Calculated properties

formula; case; functional; remark; lower bound on the static permittivity along a
perovskite modification of SrTiO3; (111)-oriented film under 0% biaxial strain, space group R3c, pseudocubic axes with a ≤ b ≤ c, single domain, 0 K, constant strain; r2SCAN+rVV10 with PBEsol's Born charges and ε∞; "this method missed its lab check; functionals disagree over twofold along one direction; functionals disagree on whether it's polar; the cell is polar, so this may be a frozen ferroelectric's response; its symmetry isn't settled; omits the quantum motion that keeps real SrTiO3 non-polar"; 410